Calculated properties

Calculations on Na substituting for Pb (next to 1 S and 5 Te) in Pb6STe5 in P-1 (1 in 12) with PBEsol (remark: doubtful) yield a substitutional energy of -0.47 eV.
Calculations on the Ta_W defect in WNa₂O₄ in I4₁/amd (1 in every 4 substituted) with LAK (remark: doubtful: it includes the strain energy of another functional's geometry) yield a substitutional energy of 0.98 eV.
Calculations on Ta substituting for W in SrWGaO5 in C2/c (1 in 4) with r2SCAN yield a substitutional energy of -3.49 eV.
Calculations on the Se_S defect (site 3 of 4) in WNb₂TaS₈ in P-6m2 (1 in every 32 substituted) with r²SCAN+D3(BJ) (remark: doubtful: the cells may differ in a second way, such as a distortion that only some of them made, so their differences needn't come from the stated change) yield a substitutional energy of 0.44 eV.
Calculations on the Li_Zn defect in ZnRh₄Zr₂Sc in R-3m (1 in every 4 substituted) with r2SCAN yield a substitutional energy of 0.31 eV.
With r2SCAN, we obtain for Mg substituting for V in V2CS in P63/mmc (1 in 16) (remark: doubtful: it includes the strain energy of another functional's geometry) a substitutional energy of 0.76 eV.
Calculations on Zr substituting for Nb (4-fold site) in SrNb5O8 in P4/m (1 in 10) with MS1 (remark: doubtful: it includes the strain energy of another functional's geometry) yield a substitutional energy of 0.11 eV.
Calculations on the In_Ca defect (site 1 of 2) in AgCa₂NaBr₆ in R3 (1 in every 6 substituted) with PBEsol yield a substitutional energy of 4.43 eV.
With AM05, we obtain for the B_C defect in ZrHfCN in I-4m2 (1 in every 8 substituted) (remark: doubtful: it includes the strain energy of another functional's geometry) a substitutional energy of 0.76 eV.
With PBEsol+D3, we obtain for the Ag_Ca defect (4-fold site) in SnCa₃F₂ in Cmcm (1 in every 12 substituted) (remark: doubtful: it includes the strain energy of another functional's geometry) a substitutional energy of 2.76 eV.
Calculations on the La_Ca defect in Ca₂TeF₂ in I4/mmm (1 in every 10 substituted) with HSE06 (remark: doubtful: it includes the strain energy of another functional's geometry) yield a substitutional energy of 0.80 eV.
With PET-OMat-S (machine-learned potential), we obtain for Zr substituting for La (site 2 of 3) in La5NS4 in C2/m (1 in 15) a substitutional energy of 0.92 eV.
With PBEsol, we obtain for Co substituting for Al (site 1 of 3) in TaRh4Al5 in P4/mmm (1 in 20) a substitutional energy of 2.52 eV.
Calculations on the Li_Zn defect in Zn₂Cu₂Sr₃Sb₄ in P-3m1 (1 in every 6 substituted) with r2SCAN (remark: doubtful) yield a substitutional energy of -0.89 eV.
With OFR2, we obtain for the Na_Hf defect in HfCo₂Si₂ in I4/mmm (1 in every 5 substituted) (remark: doubtful: it includes the strain energy of another functional's geometry) a substitutional energy of 2.53 eV.
Calculations on the I_Te defect in Cd₃PbSe₃Te in Pmm2 (1 in every 4 substituted) with r2SCAN yield a substitutional energy of 0.95 eV.
Calculations on the Sb_Si defect (site 1 of 2) in Ti₂SiMoC₄ in P3m1 (1 in every 6 substituted) with vdW-DF2 (remark: doubtful: it includes the strain energy of another functional's geometry) yield a substitutional energy of 2.22 eV.
Calculations on the Cd_In defect (6-fold site) in InSe in Pmmn (1 in every 12 substituted) with HSE06 (remark: doubtful: it includes the strain energy of another functional's geometry) yield a substitutional energy of -0.04 eV.
Calculations on the Pd_Au defect in AuPt₃Hf₄ in Pm (1 in every 4 substituted) with PET-OMat-S (machine-learned potential) yield a substitutional energy of -0.42 eV.
Calculations on O substituting for N (site 3 of 3) in Ti2HfCN2 in P-3m1 (1 in 16) with HSE06 yield a substitutional energy of -1.33 eV.
With r²SCAN+SOC, we obtain for the Mg_In defect (next to 3 P and 1 Sb) in GaIn₂P₂Sb in Cm (1 in every 12 substituted) a substitutional energy of -0.37 eV.
With HSE06, we obtain for the Fe_V defect (next to 4 Mo, 4 Pd and 6 V) in PdMo₂V₃ in P4/mmm (1 in every 12 substituted) (remark: doubtful: it includes the strain energy of another functional's geometry) a substitutional energy of -0.99 eV.
With PET-OMat-S (machine-learned potential), we obtain for Ga substituting for Ge in BaSrPtGe in R3m (1 in 7) a substitutional energy of 0.13 eV.
With r²SCAN+rVV10, we obtain for the Co_As defect in orthorhombic Cu₃AsS₄ (1 in every 4 substituted) a substitutional energy of -0.25 eV.
Calculations on the In_Si defect in chalcopyrite MgSiAs₂ (1 in every 16 substituted) with PET-OMAD-S+D3(BJ) (machine-learned potential) yield a substitutional energy of 0.44 eV.
Calculations on the N_S defect (site 1 of 3) in CdPb₅S₃Se₃ in Pmm2 (1 in every 6 substituted) with LDA yield a substitutional energy of 3.07 eV.
With LDA, we obtain for S substituting for O (next to 1 Ga and 3 Sn) in CuSn2GaO4 in C2/m (1 in 16) (remark: doubtful: it includes the strain energy of another functional's geometry) a substitutional energy of 3.87 eV.
Calculations on Mn substituting for Cu in Ru2NiCu in P4/mmm (1 in 9) with PBEsol (remark: doubtful) yield a substitutional energy of -0.67 eV.
With optB88-vdW, we obtain for Co substituting for Ni in MgTiNi4 in F-43m (1 in 16) (remark: doubtful: it includes the strain energy of another functional's geometry) a substitutional energy of 0.22 eV.
Calculations on the Ag_Cd defect in ordered Cd₀.₄Zn₀.₆O in Imm2 (1 in every 6 substituted) with r²SCAN+D4 yield a substitutional energy of 2.95 eV.
With MACE-MPA-0+D3(BJ) (machine-learned potential), we obtain for the Pb_P defect (4-fold site) in Zn₂Sr₂P₃ in P-1 (1 in every 12 substituted) a substitutional energy of 2.39 eV.
With HSE06, we obtain for the Ta_Zr defect (next to 1 B and 5 N) in Zr₅BN₄ in I4/m (1 in every 15 substituted) a substitutional energy of 1.49 eV.